Computed values

| formula | system | theory | remark | excess stress per surface in the direction of the 7.14 Å cell edge (positive values tensile) [N/m] | excess stress per surface transverse to the 7.14 Å cell edge (positive values tensile) [N/m] | magnitude of the excess shear stress per face along the 7.14 Å cell edge [N/m] |
|---|---|---|---|---|---|---|
| a free-standing (111) film of 5 cation layers cut from polar orthorhombic (Pca21) Hf0.5Zr0.5O2 | polar axis c, Hf and Zr in alternate planes, with 1 H2O taken up on each face per 45 Å² cell | r²SCAN+rVV10 | not checked against measurements; includes the effect of the field from its faces' net charge | 1.17 | 1.23 | 0.31 |